First-principles data

r2SCAN+rVV10 predicts that the etch step (*N)3Si(NH2) + HF(g) → (*N)2SiF(NH2) + *NH (HF breaking the Si-N back bond, with a neighbouring group of the surface as the proton's relay) on amorphous Si3N4 with 4.3 NH2 and 4.3 NH per nm² (at the Si that starts bonded to N at 1.72, N at 1.75, N at 1.77 and N at 1.77 Å, whose 1.77 Å bond breaks, 1.16 nm² cell) (remark: not checked against measurements; one patch of a glass that a learned potential made; one site of one small amorphous model; the surface is metastable, as it has a lower form) has an adsorption energy before reaction (negative if bound) of -1.01 eV and a reaction energy (from the separated reactants to the product, at the best site found) of -1.29 eV.
r2SCAN on r2SCAN+rVV10 geometries gives the reaction La-O + NH3 → La-NH2 + H-O of one molecule with one La-O bond in amorphous-phase La2O3 (one representative scissile bond (2.46 Å), attacked La centre bound to 7 O, leaving-group O bound to 4 La at 104°, 106° and 135° to the scissile bond) (remark: barely checked against measurements; a learned potential made the glass; other bonds change too; probably about 0.2 eV too low, to judge by coupled cluster on molecules; the search is unsure in glasses with a metal; the attacked bond doesn't fully break; includes a lasting rearrangement of the glass) a transition-state energy (relative to the free gas and the empty glass) of 1.00 eV.
r2SCAN + T-matrix and Boltzmann transport predicts that a B atom occupying an O lattice site in bromellite (BeO) (-3 charge state, 1 × 10²⁰ defects per cm³, excluding scattering by free carriers, isotropic average) (remark: this method missed its lab check on dopants that give free carriers; the defect's scattering is probably a little low) has a lattice thermal conductivity at 300 K (free paths limited by boundaries to 20 nm) of 35.4 W/(m K), a lattice thermal conductivity at 300 K (free paths limited by boundaries to 100 nm) of 66.0 W/(m K) and a lattice thermal conductivity at 300 K (free paths limited by boundaries to 1000 nm) of 103 W/(m K).
r2SCAN ΔSCF on HSE06 geometries gives a Si atom (bonded to 4 Si at 2.34 to 2.62 Å; 2.1 Å from the defect's centre; 3.4 Å into the Si0.75Ge0.25 from the interface) at a Ge vacancy (charge -1; spin moment 1 μB; 2.1 Å into the Si0.75Ge0.25 from the interface) in a stack of SiO2 on Si0.75Ge0.25(001) biaxially strained to the Si lattice constant (remark: atoms' shifts narrowly missed their lab check; one small model of the interface; the alloy is an ordered stand-in; the mean of any spin-split line; the frozen core made Si's shifts 12% too large in test molecules) a core-level Si 2p binding-energy shift (relative to the mean line inside the Si0.75Ge0.25 without the defect) of -0.87 eV.
HISS gives interstitial O atom in the vicinity of the a-ZrO2/a-Al2O3 interface (located 4.3 Å inside the amorphous ZrO2 layer from interface 1, coordinated by 1 O + 2 Zr at charge +2 and by 3 Zr at charge -2) (remark: one site in one model; its depth differs with its charge; the same calculation in HSE06 missed its lab check) a transition level above valence band of amorphous ZrO2 (0/-2) of 2.63 eV.
rev-vdW-DF2 predicts that monolayer GaSe-type AlSe on a polar monolayer of CuInP2Se6 (√3×√3 on 1×1 cells, rotated by 30°, the polar layer strained to fit, the polar layer's dipole away from GaSe-type AlSe, which lies on its side without the Cu) (remark: not checked against measurements) has an electrostatic potential step (vacuum above minus below) of -0.254 V.
RPBE//rev-vdW-DF2 predicts that the reaction N2H4* → NH2NH* + H* on Ir(211) precovered with 1.6 hfac per nm² (1.82 nm² cell, hfac: hexafluoroacetylacetonate) (remark: any barrier to entering the layer is left out) has an energy of the transition state relative to the gas-phase reactant of -0.90 eV.
r²SCAN gives substitutional N on an O site near the amorphous Al2O3/amorphous InGa3Zn2O8 interface (0.2 Å from interface 1 in a-InGa3Zn2O8, coordinated by 1 Al, 1 Ga and 1 Zn) (remark: one site in one model; the glass itself may hold the carrier; includes a wider rearrangement of the stack; not converged with the cell's size; the same calculation in HSE06 missed its lab check) a transition level above valence band of amorphous InGa3Zn2O8 (+2/0) of 1.17 eV.
ωB97X-D3(BJ) predicts that the gas-phase ligand exchange AlH(CH3)2 + CH3CH(CH3)OH → AlH(CH3CH(CH3)O)(CH3) + CH4 has a Al-C distance (reacting bond in the first reactant) of 1.95 Å, a Al-C Mayer bond order (reacting bond in the first reactant) of 1.06, a Hirshfeld charge on the Al in the first reactant of 0.55 e, a H-O distance (reacting bond in the second reactant) of 0.96 Å and a H-O Mayer bond order (reacting bond in the second reactant) of 0.98.
r2SCAN+rVV10 predicts that the reaction Si-O + HCl → Si-Cl + H-O of one molecule with one Si-O bond in amorphous SiOCN with 11% H (modelled as Si40O40N18C10H14) (at one 1.6 Å bond picked as typical, with the attacked Si bonded to 4 O, and the leaving O to 2 Si at an angle of 142° to the bond) (remark: the glass is a bond-switching model) has a zero-point correction to the energy of the molecule beside the bond before it reacts (relative to the free gas and the empty glass) of 0.06 eV.
HSE06 on r2SCAN geometries predicts that an O atom (bonded to 2 In, 1 Ga and 1 Zn; to 1 In, 1 Ga and 1 Zn without the defect; 3.81 Å from the defect) at an O vacancy holding one H (charge -1; as H on metal; the missing O was bonded to 1 In, 1 Ga and 1 Zn; nearest metals Zn at 2.2 Å, Ga at 2.2 Å, In at 2.5 Å, Ga at 2.8 Å and Zn at 3.1 Å) in amorphous In-Ga-Zn oxide (In:Ga:Zn = 1:4:1) (remark: such values missed their lab check; a learned potential made the glass; it may ionize in a larger cell; metals trap two of the electrons, and in HSE06 such forms are almost never as stable as charge +1) has a quadrupole coupling C_Q of ¹⁷O of -4.57 MHz.
r2SCAN molecular dynamics predicts that one impact of a neutral 50 eV Ar atom on clean Mo(110) (polar angle of incidence 55°, impact parameters of 1.28 Å and 1.59 Å with respect to two first-layer Mo atoms, surface temperature 0 K) (remark: one trajectory, not a mean) has a kinetic energy of the atoms that stay (at the run's end, after 170 fs) of 4.35 eV, a gain in potential energy (at the run's end, after 170 fs) of 2.90 eV and an energy carried off by the damping that stands for the surrounding solid (at the run's end, after 170 fs) of 0.67 eV.
r2SCAN+rVV10 on rescaled rev-vdW-DF2 geometries gives S in-diffusion at C49-TiSi2(021) with Si termination (axes a < c < b, 1.2 S atoms/nm², from its most stable site up to 2.37 Å deep to that 2.37 to 4.73 Å deep) (remark: not checked against measurements; the real surface would probably be partly covered by its own adatoms; a host atom moved far off its site; metastable, as a structure with a displaced host atom lies over 1 eV lower) an overall barrier (without zero-point energy) of 3.14 eV.
r2SCAN+rVV10 gives the band of the C-O stretch of O bonded to C and Ir (mixed with the antisymmetric deformation of CH3 bonded to C; C-C stretch of CH bonded to two C; the lower in wavenumber of 2 such; one mode per cell) at the reacting site after the step Si-H* + Ir(acac)3 → Si-Ir(acac)2* + Hacac on hydrogen-terminated silicon (100)-(2×1) with one hydrogen atom at each end of every dimer (slab model with a cell area of 1.2 nm²) (remark: the product may have lower forms) a harmonic wavenumber of 1410 cm-1 and a harmonic wavenumber with D in place of H of 1404 cm-1.
r2SCAN+rVV10 gives Ruddlesden-Popper Sr4Zr3O10 ((001) film at +2% biaxial strain, space group P21/c) (remark: not checked against measurements; the Ruddlesden-Popper cell can't hold tilts that may lower it) a strain energy relative to the stress-free cell of 149.0 meV per formula unit and a mean in-plane stress (positive if tensile) of 4.9 GPa.
r²SCAN gives Br-doped ZnO (P63mc, 1.39% of O sites substituted, 5.9×10²⁰ cm⁻³) (periodic dopants in charge state q = 0, undoped lattice parameters from r2SCAN) (remark: not checked against measurements) a mean linear lattice strain if the cell were freed of 0.370 %, a lattice strain along c if the cell were freed of 0.448 %, a lattice strain perpendicular to c if the cell were freed of 0.330 %, a linear lattice strain per dopant density of 6.29 Å³ and a theoretical change in the band gap from the dopants' lattice strain alone of -0.018 eV.
optB88-vdW//rev-vdW-DF2 gives Cu(dmap)2 adsorbed on Al-terminated θ-CuAl2(001) precovered with 2.7 C2H5 per nm² (1.83 nm² cell, dmap: 1-dimethylamino-2-propoxide) (remark: the same calculation in rev-vdW-DF2 missed its lab check on clean surfaces; the surface itself rearranges; an adsorbed state may be short-lived; a bond is so stretched that an adsorbate may be little more than its pieces) a change in adsorption energy from the clean surface (positive if weaker) of -0.10 eV.
HSE06 predicts that Mg on C's site next to O on C's site in C [Fd-3m] (charge 0, spin 1, about Cs symmetry) (remark: the ground state is unsure) has a net spin on all the C atoms of 1.83 electrons, a net spin on all the Mg atoms of 0.07 electrons and a net spin on all the O atoms of 0.10 electrons.
HISS gives one F atom replacing one O atom in amorphous In-Zn oxide (In:Zn atomic ratio 1:5) (O site, first shell in the undefected cell: 2 Zn at 2.00, 2.11 Å + 2 In at 2.15, 2.21 Å) (remark: a learned potential made the glass; not checked against measurements; one site in one model) a Fermi level, counted upwards from the conduction band minimum, at which the ion takes two electrons and parts into a neutral O vacancy and a distant ion (charge +1) of 0.30 eV.
r²SCAN gives a Zn atom (bonded to 4 O; 2.97 Å from the defect) at an O vacancy (charge +2; the missing O was bonded to 2 In and 1 Zn; nearest metals In at 2.4 Å, In at 2.4 Å, Zn at 2.7 Å, Zn at 3.0 Å and Zn at 3.4 Å) in a-InZnO (In:Zn = 1:3) (remark: such values missed their lab check; a learned potential made the glass) a quadrupole coupling C_Q of ⁶⁷Zn of 46.2 MHz and a field-gradient asymmetry η of 0.69.
HSE06 on r2SCAN geometries gives an O atom (neighbours Zn at 1.96 Å (which has 4 O), Zn at 1.98 Å (4 O), Zn at 2.03 Å (4 O), In at 2.20 Å (5 O); 2.44 Å from the defect) at an O vacancy (charge 0; the missing O was bonded to 2 In and 2 Zn; nearest metals In at 1.6 Å, In at 1.9 Å, Zn at 2.3 Å, Zn at 2.7 Å and Zn at 2.9 Å) in a-InGaZnO (In:Ga:Zn = 5:1:6) (remark: such values missed their lab check; a learned potential made the glass) a quadrupole coupling C_Q of ¹⁷O of 2.21 MHz and a field-gradient asymmetry η of 0.77.
LC-ωPBE gives a Ge dangling bond bonded to two Si atoms and one Ge atom near the interface between SiO2 and fully relaxed Si0.5Ge0.5(001) (0.9 Å into the Si0.5Ge0.5 from interface 1, total charge 0, reaction: Ge• + H2S → Ge-SH + H) (remark: one path at one site in one model; the released atom ends up bonded, not free; not checked against measurements) a forward barrier of 1.08 eV, a reverse barrier of 0.61 eV and a reaction energy (final less initial state) of 0.47 eV.
r2SCAN with HSE06 band edges gives an interstitial Pd atom in tetragonal perovskite PbTiO3 (remark: a lower state may be missing; less sure for a partly filled d or f shell; a charge may not be stable; the host's gap is unsure) a transition level above valence band (+2/+1) of 1.99 eV, a transition level below conduction band (+2/+1) of 1.06 eV, a transition level above valence band (+1/0) of 2.02 eV and a transition level below conduction band (+1/0) of 1.03 eV.
transition-state theory on RPBE with r2SCAN+rVV10's prefactor gives an adsorbed Cu monomer on compressively strained Pt(111) (3%, biaxial) (remark: not checked against measurements) a rate per path of hopping in the easiest direction (25 °C) of 1.1e+10 s⁻¹, a rate per path of hopping in the easiest direction (100 °C) of 3.3e+10 s⁻¹ and a rate per path of hopping in the easiest direction (250 °C) of 1.1e+11 s⁻¹.
LAK on r2SCAN+rVV10 geometries gives 2H-WS2 (space group P63/mmc) doped with 2.3×10²¹ cm⁻³ iodine occupying 6.25% of the sulfur sites (bulk layered compound, periodic impurities in the neutral charge state, lattice vectors from r2SCAN+rVV10 before doping, SOC off) (remark: the same calculation in HSE06 missed its lab check; the sampled k-points may miss some valleys) an optical effective mass (undoped host with as many electrons in jellium) of 0.643 m_e and a unscreened plasma energy (undoped host with as many electrons in jellium) of 2.22 eV.
r2SCAN+rVV10 gives the reaction Ga(CH3)3(g) → Ga(CH3)2* + CH3* (dissociative adsorption) at the two atoms of one dimer (bare As and bare As) on InAs(001)-β2(2×4), clean (upper dimer, 2.96 nm² supercell) (remark: not checked against measurements) an adsorption energy before reaction (negative if bound) of -0.71 eV and a reaction energy (from the separated reactants to the product) of -1.33 eV.
ωB97X-D3(BJ) gives the gas-phase protolysis Al(CH3)2Cl + PH3 → Al(CH3)2(PH2) + HCl a Al-P distance (new bond in the first product) of 2.32 Å, a Al-P Mayer bond order (new bond in the first product) of 1.06, a Hirshfeld charge on the Al in the first product of 0.52 e, a H-Cl distance (new bond in the second product) of 1.28 Å and a H-Cl Mayer bond order (new bond in the second product) of 0.99.
HSE06 predicts that an N vacancy with added H near the interface of Si2N2O on Si(001) (0.2 Å into the Si from interface 1) (remark: one site in one model; one charge is only metastable; the passivant doesn't stay bonded at the defect; the defect moves or rebonds away from this site; includes a wider rearrangement of the stack; its depth differs with its charge; this method missed its lab check) has a transition level above valence band of Si (+2/0) of -0.19 eV.
rev-vdW-DF2 on r2SCAN+rVV10 geometries gives the reaction Al-N + NH3 → Al-NH2 + H-N of one molecule with one Al-N bond in amorphous Al3O3N (at one 1.92 Å bond picked as typical, with the attacked Al bonded to 2 O and 2 N, and the leaving N to 4 Al at angles of 100°, 101° and 113° to the bond) (remark: the same calculation in r2SCAN+rVV10 missed its lab check on reaction energies; a learned potential made the glass; other bonds change too; the search is unsure in glasses with a metal; includes a lasting rearrangement of the glass) a reaction energy (from the free gas and the empty glass, negative if favourable) of 2.12 eV.
r²SCAN predicts that a Ga atom (bonded to 4 O; 3.82 Å from the defect) at an O vacancy (charge +2; the missing O was bonded to 3 In; nearest metals In at 1.8 Å, In at 2.1 Å, In at 2.5 Å, In at 3.3 Å and Ga at 3.3 Å) in a-InGaO (In:Ga = 2:1) (remark: such values missed their lab check; a learned potential made the glass; includes a lasting rearrangement of the glass) has a quadrupole coupling C_Q of ⁷¹Ga of 26.9 MHz and a field-gradient asymmetry η of 0.65.
rev-vdW-DF2 gives tmeda adsorbed on Al-terminated Ni2Al3(10-11) (tmeda: tetramethylethylenediamine) (remark: this method missed its lab check on binding energies) a harmonic free energy of adsorption at 10 Pa (200 °C) of -0.11 eV, a harmonic free energy of adsorption at 10 Pa (300 °C) of 0.20 eV and a harmonic free energy of adsorption at 10 Pa (400 °C) of 0.50 eV.
r²SCAN predicts that an O atom (bonded to 1 In, 1 Ga and 1 Zn; 2.36 Å from the defect) at interstitial H (charge -1; as a hydroxyl; nearest metals Ga at 2.5 Å, In at 2.6 Å, In at 2.7 Å, Zn at 2.8 Å and In at 2.8 Å) in amorphous In-Ga-Zn oxide (In:Ga:Zn = 3:1:1) (remark: such values missed their lab check; a learned potential made the glass; it may ionize in a larger cell; metals trap two of the electrons, and in HSE06 such forms are almost never as stable as charge +1) has a quadrupole coupling C_Q of ¹⁷O of 5.38 MHz and a field-gradient asymmetry η of 0.52.